DFT results

When the gas-phase reaction TiHBr3 → TiBr2 + HBr is calculated with transition-state theory on ωB97M(2)//PBE0-D3(BJ) (remark: not checked against measurements; the functionals disagree widely; the products need a change of spin), the common logarithm of the unimolecular rate coefficient in the high-pressure limit (s⁻¹), 200 °C is -11.0, the common logarithm of the unimolecular rate coefficient in the high-pressure limit (s⁻¹), 300 °C is -6.6 and the common logarithm of the unimolecular rate coefficient in the high-pressure limit (s⁻¹), 400 °C is -3.5.

We ran RPBE ΔSCF on r²SCAN+rVV10 geometries on a Xe atom (bonded to Rh of the surface) of reacted XeF2 (split into Xe (on Rh) and 2 × F (on Rh)) on bare Rh(111) (coverage 1.01 per nm²) (remark: its lab check passed, but had no case like this; other products may be lower) and found that its Xe 3d5/2 XPS peak position on a Fermi-referenced binding-energy scale calibrated with one measured line is 669.88 eV.

When Be on Al's site in AlSb [F-43m] (charge -1) is calculated with HSE, the d_Be–Sb (4 nearest Sb) is 2.49 Å and the spring constant along the Be–Sb axis for each of the 4 nearest Sb atoms is 3.4 eV/Å².

When an In atom (bonded to 5 O; to 6 O without the defect; 2.66 Å from the defect) at an O vacancy holding one H (charge -1; as H on metal; the missing O was bonded to 2 In, 1 Ga and 1 Zn; nearest metals In at 1.9 Å, Ga at 1.9 Å, Zn at 2.0 Å, In at 2.7 Å and Ga at 3.6 Å) in InGaZnO4 (amorphous, quench rate = 270 K/ps) is calculated with r²SCAN (remark: such values missed their lab check, which had only other elements; a learned potential made the glass; it may ionize in a larger cell; metals trap two of the electrons, and in HSE06 such forms are almost never as stable as charge +1), the ¹¹⁵In C_Q is -143 MHz and the η_Q is 0.71.

We ran r²SCAN (VASP) on substitutional S on the Sb sublattice at an anti-phase boundary on (110) in GaSb [F-43m, cubic] (charge +1) (remark: not checked against measurements) and found that its ΔE_seg (site adjacent to the fault plane, nearest position, negative = segregation favored) is 0.358 eV and its ΔE_seg (most favorable site near the fault, negative = segregation favored) is -0.039 eV.

When the gas-phase ion-pair formation e⁻ + HfEt(NMe2)2 → HfEt(NMe2)⁺ (rearranged) + NMe2⁻ + e⁻ is calculated with ωB97M-V//ωB97X-D3(BJ) (remark: not checked against measurements), the minimum energy thermochemically required for the reaction at 0 K is 9.22 eV.

When a Cl atom (bonded to 3 Mo of the surface; one of 2 alike) of reacted TiCl4 (split into Cl2Ti (on Mo and O) and 2 × Cl (on Mo)) on Mo(110)-(2×1) with 0.5 ML of O in threefold hollow sites (coverage 0.89 per nm²) is calculated with RPBE ΔSCF on r²SCAN+rVV10 geometries (remark: not checked against measurements; other products may be lower), the ΔE_B(Cl 2p3/2) relative to Ti-bonded Cl in TiCl4 gas with the surface's pre-adsorption work function added is -2.07 eV.

When an O atom (bonded to 4 In; 3.25 Å from the defect) at interstitial H (charge -1; as a hydroxyl; nearest metals Ga at 2.3 Å, In at 2.7 Å, Ga at 2.9 Å, In at 2.9 Å and Ga at 2.9 Å) in amorphous In-Ga-Zn-O (In:Ga:Zn = 2:2:1) is calculated with r²SCAN (remark: not checked against measurements; a learned potential made the glass; metals trap two of the electrons, and in HSE06 such forms are almost never as stable as charge +1; without the cell's charged background, about 0.2 eV higher per unit of positive charge; with the core hole its sign may differ), the O 1s binding energy shift in the initial-state approximation, relative to the O mean in the pristine film is 0.13 eV and the O 1s BE shift (initial state only, same atom, defective minus pristine) is 0.20 eV.

When the etch step (*Ge)2(*SiF)GeF + HF(g) → (*Ge)2GeF2 + *SiHF (HF breaking the Ge-Si dimer bond) on Si0.5Ge0.5(100)-(2×1), with one F on each dimer atom (1.22 nm² cell) is calculated with transition-state theory on ωB97M-V//r²SCAN+rVV10 (remark: r2SCAN+rVV10 missed its lab check on barriers; one random arrangement of the alloy), the log10(rate/s⁻¹) per free site, from the gas at 1 Torr and 25 °C is -18.4, the log10(rate/s⁻¹) per free site, from the gas at 1 Torr and 250 °C is -9.1, the log10(rate/s⁻¹) per free site, from the gas at 1 Torr and 600 °C is -4.1, the log10 of the surface reaction rate constant in s⁻¹ at 25 °C, from the adsorbed state is -15.0, the log10 of the surface reaction rate constant in s⁻¹ at 250 °C, from the adsorbed state is -2.9 and the log10 of the surface reaction rate constant in s⁻¹ at 600 °C, from the adsorbed state is 3.5.

We ran r²SCAN on interstitial B in HfSiO4 [I41/amd] and found that its B–O nearest-neighbour bond length for charge +3 is 1.48 Å, its B–O nearest-neighbour bond length for charge +1 is 1.40 Å, its B–O nearest-neighbour bond length for charge -1 is 1.35 Å, its B–O nearest-neighbour bond length for charge -2 is 1.44 Å and its B–O nearest-neighbour bond length for charge -3 is 1.47 Å.

We ran HSE06 ΔSCF on r²SCAN+rVV10 geometries on a surface Zn atom (bonded to 3 O, and to O of the adsorbate; 1.2 Å below the adsorbate-free surface's top heavy atom) beside the adsorbed product of the step O-ZnEt* + H2O → O-Zn(OH)* + C2H6 (earlier: ZnEt2 binds at O-H and loses Et as C2H6) on hydroxylated wurtzite ZnO(0001) (5.6 bridging OH/nm²) (coverage 0.92 per nm²) (remark: its lab check passed, but had no case like this; the slab has an unscreened polarization field; the slab's own field lowers the top's lines by roughly 0.2 eV against the substrate's; the product may have lower forms) and found that its ΔE_B(Zn 2p3/2) relative to the substrate line is 0.19 eV.

When tetrakis(dimethylamido)hafnium adsorbed on a full inhibitor layer of (dimethylamino)trimethylsilane (bound by SiMe3(NMe2) + H* → SiC3H9* + C2H7N; 2.5 per nm²), less one molecule per cell, on OH-terminated amorphous HfO2 (6.7 OH nm⁻²) (1.19 nm² cell) is calculated with r²SCAN+rVV10 (remark: one patch of a glass that a learned potential made), the shortest distance from the molecule's H to the surface's Hf is 2.69 Å, the Δz of the precursor's Hf from the undisturbed layer's top heavy atom, positive above it is 0.2 Å and the net Bader charge of the adsorbed molecule is 0.01 e.

We ran ωB97M-V//ωB97X-D3(BJ) on the gas-phase dissociative electron attachment e⁻ + MeN=CH2 → H2CN + CH3⁻ (parent molecule: N-methylmethanimine) (remark: not checked against measurements) and found that its minimum energy thermochemically required for the reaction at 0 K is 3.02 eV.

We ran LAK ΔSCF on r²SCAN geometries on the O atom (of those within 4 Å) whose 1s level changes most at an O vacancy (charge +2) in amorphous Ga-Zn oxide (Ga:Zn = 1:1) (remark: not checked against measurements; a learned potential made the glass; without the cell's charged background, about 0.2 eV higher per unit of positive charge; some sites include a lasting rearrangement of the glass) and found that its O 1s XPS binding-energy shift from the element's mean in the defect-free film (8-site average) is 0.61 eV, its lowest of 8 site-resolved oxygen 1s binding-energy shifts, with the oxygen mean in the defect-free film taken as zero is -1.04 eV and its O 1s chemical shift with respect to the average O 1s binding energy in the defect-free film, highest of 8 sites is 1.36 eV.

We ran rev-vdW-DF2 on SiCl2I* → SiClI* + Cl* on the Si-terminated C54-TiSi2(111) surface and found that its silicon-chlorine distance in the activated complex (bond being broken) is 2.80 Å, its imaginary frequency of the transition state (magnitude, rigid slab) is 64 cm^-1, its net Bader charge on the adsorbate in the activated complex is -0.81 e and its ZPVE correction to the forward barrier height is -0.01 eV.

We ran a collision-limit estimate on ωB97M-V//PBE0-D3(BJ) with Lindemann falloff on the gas-phase reaction (CH3)3CNH2 → CH3C(CH3)CH3 + NH2 (remark: not checked against measurements) and found that its decadic logarithm of the maximum rate coefficient in s⁻¹ at 300 °C in 100 Pa of N2 is -12.9.

When gaseous GaOBr (name: bromooxogallium) is calculated with ωB97M-V//ωB97X-D3(BJ), the O 2p contribution to the orbital from which the electron is removed in vertical ionisation is 87 %, the Ga 4p contribution to the orbital from which the electron is removed in vertical ionisation is 8 % and the r_rms (ionized orbital, vertical ionization) is 1.1 Å.

When the initially bare (0001) surface of α-Al2O3 after O → 2 Cl exchange at 2.9 O sites per nm² (1.37 nm² cell) is calculated with HSE06//r²SCAN+rVV10, the vacuum potential energy step change from the unmodified surface, relative to the deep-slab potential is 2.72 eV.

We ran HSE06 on r²SCAN geometries on an O atom (bonded to 4 In; 2.85 Å from the defect) at an O vacancy (charge +2; the missing O was bonded to 3 In; nearest metals In at 2.3 Å, In at 2.5 Å, In at 3.0 Å, In at 3.2 Å and In at 3.3 Å) in amorphous In-Ga-Zn-O (In:Ga:Zn = 5:1:6) (remark: such values missed their lab check; a learned potential made the glass; includes a lasting rearrangement of the glass) and found that its nuclear quadrupole coupling constant C_Q of ¹⁷O is 5.45 MHz.

We ran rev-vdW-DF2 on an adsorbed B atom on Al3Ta(110) with Al termination (1.4 B atoms/nm², most stable site) and found that its largest host-lattice atomic displacement u_max is 0.18 Å and its energy cost of distorting the host lattice is 0.28 eV.

We ran r²SCAN+rVV10 on the Hf_{Mo} defect in 2H-MoS2 [P63/mmc, hexagonal] (remark: the spin is unsure) and found that its number of unpaired electrons per defect of charge 0 is 0.0, its number of unpaired electrons per defect of charge -1 is 1, its number of unpaired electrons per defect of charge -2 is 0.0 and its μ_Hf in the PAW sphere at defect charge state q = -1 is 0.06 μ_B.

We ran rev-vdW-DF2 on r²SCAN+rVV10 geometries on Ir (single atom) / free-standing pristine 1L 1T-HfS2 (remark: the same calculation in r2SCAN+rVV10 missed its lab check) and found that its E_b at the lowest-energy site, relative to the free atom (positive = bound) is 5.23 eV.

We ran GGA-PBEsol on the band of the antisymmetric deformation of SiH3 bonded to Si (2 modes per cell) at the reacting site after the step Si2H6(g) → Si2H5* + H* (at two bonded surface atoms (bare Si and bare Si)) on H-terminated Si(110) (apart from the reaction site) (1.3 nm² cell) (remark: not checked against measurements; the product may have lower forms; rough, from few k-points) and found that its IR intensity per cell summed over both in-plane directions is 68 km/mol.

We ran RPBE ΔSCF on r²SCAN+rVV10 geometries on a surface Ni atom (bonded to 6 Al and 3 Ni, and to S of the adsorbate; 0.1 Å below the adsorbate-free surface's top heavy atom; one of 2 alike) beside reacted COS (split into CO (on Ni) and S (on Al and Ni)) on bare NiAl(110) surface (coverage 1.08 per nm²) (remark: its lab check passed, but had no case like this; other products may be lower) and found that its Ni 2p3/2 XPS peak position on a Fermi-referenced binding-energy scale calibrated with one measured line is 852.59 eV and its ΔE_B(Ni 2p3/2) relative to the substrate line is -0.28 eV.